At the r²SCAN+SOC level, the neutral V_Ag defect (site 1 of 2) in Y4AuAg3 intermetallic (P4/mmm) (32-atom simulation cell, with respect to the elemental phases) (remark: doubtful: it includes the strain energy of another functional's geometry) shows a formation energy of 1.4 eV. According to LDA, the neutral V_Zn defect in beryllium zinc sulfide (BeZnS2) (I-42d) (32-atom simulation cell, with respect to the elemental phases) (remark: doubtful: it includes the strain energy of another functional's geometry) has a formation energy of 4.2 eV. At the r2SCAN level, a neutral Co-on-Pt antisite (site 1 of 5) in VCoPt14 (P4/mmm) (32-atom cell, from the pure elements) shows a formation energy of -0.6 eV. According to r²SCAN+D3(BJ), the neutral As_i defect in As3Ga4In4Sb5 (Pmm2) (32-atom simulation cell, with respect to the elemental phases) has a formation energy of 2.3 eV. At the TM level, the neutral V_Ga defect in Hf2Ga2Al intermetallic (P4/mbm) (40-atom simulation cell, with respect to the elemental phases) (remark: doubtful: it includes the strain energy of another functional's geometry) shows a formation energy of 2.4 eV. According to MS-PBEl, the neutral He_i defect in CoLaO6Po (P312) (27-atom simulation cell, with respect to the elemental phases) (remark: doubtful: it includes the strain energy of another functional's geometry) has a formation energy of 0.8 eV. At the r²SCAN+SOC level, the neutral V_Al defect (6-fold site) in In6Al7 intermetallic (R-3m) (aluminum-rich, 26 atoms/cell) (remark: doubtful: it includes the strain energy of another functional's geometry) shows a formation energy of 0.5 eV. At the PET-OMat-S (machine-learned potential) level, the neutral V_As defect in chromium cobalt arsenide (CrCo5As) (P4/mmm) (28-atom simulation cell, with respect to the elemental phases) shows a formation energy of 3.2 eV. At the r2SCAN level, the neutral Na_i defect in GeNaP (R3m) (48-atom simulation cell, with respect to the elemental phases) (remark: doubtful) shows a formation energy of 1.4 eV. According to MACE-MPA-0 (machine-learned potential), a neutral vanadium-on-aluminum antisite defect in V2CoAl intermetallic (I4/mmm) (32-atom simulation cell, with respect to the elemental phases) has a formation energy of 1.1 eV. At the r²SCAN+D3(BJ)-ATM level, the neutral He_i defect in palladium rhodium selenide (PdRhSe3) (R-3) (30-atom simulation cell, with respect to the elemental phases) shows a formation energy of 0.9 eV. At the r²SCAN+D3(BJ) level, the neutral v_Se defect (site 2 of 4) in S2Se2VW (P1) (24-atom simulation cell, with respect to the elemental phases) shows a formation energy of 2.7 eV. At the PBEsol level, the neutral S_Se defect (site 1 of 3) in Pb8S5Se5Sn2 (P-1) (40-atom simulation cell, with respect to the elemental phases) shows a formation energy of 0.0 eV. According to PET-OMat-S (machine-learned potential), the neutral H_i defect in aluminum niobium oxide (AlNbO4) (C2/c) (24-atom simulation cell, with respect to the elemental phases) has a formation energy of 0.5 eV. According to MACE-MPA-0+D3(BJ) (machine-learned potential), a neutral V interstitial in VCoSi (R-3m) (24-atom cell, from the pure elements) has a formation energy of -0.9 eV. According to SOGGA, a neutral Pt vacancy (site 1 of 3) in Sr2Pt4Ga3Sb (P-4m2) (30-atom cell, from the pure elements) (remark: doubtful: it includes the strain energy of another functional's geometry) has a formation energy of 1.3 eV. At the r2SCAN level, the neutral V_Sn defect in lanthanum tin antimonide (La3SnSb2) (Immm) (30-atom simulation cell, with respect to the elemental phases) shows a formation energy of 1.0 eV. At the vdW-DF3-opt2 level, the neutral V_Ir defect in SrIrIn6 intermetallic (Pmma) (32-atom simulation cell, with respect to the elemental phases) (remark: doubtful: it includes the strain energy of another functional's geometry) shows a formation energy of 1.0 eV. At the N12 level, a neutral As-on-Se antisite (site 1 of 2) in Sc5AsSe4 (Immm) (30-atom cell, from the pure elements) (remark: doubtful: it includes the strain energy of another functional's geometry) shows a formation energy of 0.2 eV. At the LDA level, a neutral Ag-on-Zn antisite (site 3 of 3) in Ca2AgZn4Ge3 (P-4m2) (30-atom cell, from the pure elements) (remark: doubtful: it includes the strain energy of another functional's geometry) shows a formation energy of 0.2 eV. According to PBEsol+D3, a neutral Cd vacancy (site 4 of 4) in Cd4HgZnS6 (P3m1) (36-atom cell, from the pure elements) (remark: doubtful: it includes the strain energy of another functional's geometry) has a formation energy of 4.3 eV. According to r2SCAN, the neutral Ta_i defect in HfSSe3Ta (P3m1) (24-atom simulation cell, with respect to the elemental phases) (remark: doubtful: it includes the strain energy of another functional's geometry) has a formation energy of 0.5 eV. At the MACE-MPA-0 (machine-learned potential) level, the neutral V_Cs defect in cesium copper cadmium selenide (CsCuCdSe2) (C2/m) (30-atom simulation cell, with respect to the elemental phases) shows a formation energy of 1.9 eV. At the optPBE-vdW level, a neutral Au-on-Zr antisite in ZrAuGaSn (Pmmm) (32-atom cell, from the pure elements) (remark: doubtful: it includes the strain energy of another functional's geometry) shows a formation energy of 2.3 eV.